First-principles data

At the r2SCAN+rVV10 level, Gd3Au2In3 (P-62m) shows a density of 10.25 g/cm^3, an E_compound − E_competing phases of 33 meV per atom, an E_coh per atom of 4.28 eV per atom and a density of states at the Fermi level of 0.50 per eV per atom.